| Formula | Theory | Remark | Result |
|---|---|---|---|
| BaMoO$_3$(111)/AlAsO$_4$(0001) interface | r2SCAN+rVV10 | this method failed a lab check: work of separation | work of separation W$_{sep}$ 2.45 J m-2 |
| I-4 Cu2ZnGeTe4(100) on Pnma BiCuS2(001) | r2SCAN+rVV10 | - | work of separation W$_{sep}$ 0.32 J m-2; shortest interatomic distance across the interface 2.26 Å; interface dipole potential step ΔV -0.26 eV |
| P42/mnm RuIn3(001) on Fm-3m ScN(100) | r2SCAN+rVV10 | - | work of separation W$_{sep}$ 0.98 J m-2; shortest interatomic distance across the interface 2.25 Å; interface dipole potential step ΔV 0.78 eV |
| Pd$_2$B(110)/cubic CuI(110) interface | r2SCAN+rVV10 | this method failed a lab check: work of separation | work of separation W$_{sep}$ 1.13 J m-2 |
| ScGe$_2$(010)/CaH$_2$(011) interface | r2SCAN+rVV10 | this method failed a lab check: work of separation | work of separation W$_{sep}$ 1.16 J m-2 |
| ZrH$_2$(101)/HfSe$_2$(0001) interface | r2SCAN+rVV10 | this method failed a lab check: work of separation | work of separation W$_{sep}$ 0.67 J m-2 |
| InGaN$_2$(010) [wurtzite (10-10)]/orthorhombic BiVO$_4$(010) interface | r2SCAN+rVV10 | - | work of separation W$_{sep}$ 1.18 J m-2; shortest interatomic distance across the interface 2.14 Å; interface dipole potential step ΔV -0.72 eV |
| KBr(100)/Mg$_2$Si(110) interface | r2SCAN+rVV10 | - | work of separation W$_{sep}$ 0.27 J m-2; shortest interatomic distance across the interface 2.69 Å; interface dipole potential step ΔV -1.81 eV |